Calculated properties

elementary step acac* + CH3OH* -> Hacac* + CH3O* on the Ru(10-15) surface, Hacac: acetylacetone (enol), acac: acetylacetonate by harmonic transition-state theory on RPBE//rev-vdW-DF2 (remark: a lower minimum lies just before the saddle) -> log₁₀(k1/s⁻¹), forward step, per site with θ = 1 for each adsorbed reactant, T = 200 °C 8.4, log₁₀(k1/s⁻¹), forward step, per site with θ = 1 for each adsorbed reactant, T = 300 °C 9.1, log₁₀(k1/s⁻¹), forward step, per site with θ = 1 for each adsorbed reactant, T = 400 °C 9.5
Langmuir–Hinshelwood step Zn(C2H5)2* + MoO2Br2* → Zn(C2H5)2Br* + MoO2Br* on Mo(110) by harmonic transition-state theory on optB88-vdW//rev-vdW-DF2 (remark: the same calculation in rev-vdW-DF2 missed its lab check on barriers; no saddle, and the path may rise further; a reactant or product has no intact minimum) -> log₁₀(k1/s⁻¹), forward step, per site with θ = 1 for each adsorbed reactant, T = 200 °C 3.3, log₁₀(k1/s⁻¹), forward step, per site with θ = 1 for each adsorbed reactant, T = 300 °C 4.8, log₁₀(k1/s⁻¹), forward step, per site with θ = 1 for each adsorbed reactant, T = 400 °C 5.8